Task: estimate the DFT-LDA result for CrCl6 (space group Im-3m) (on the lattice of MoCl6) (remark: doubtful: the smearing may have much effect on the result).
Answer: maximum local spin moment 0.192 μ_B